Calculated properties

With LDA, we obtain for CaMgRu₂O₆ [P312] (remark: not the ground state; doubtful) a mean atomic volume of 11.6 Å³/atom.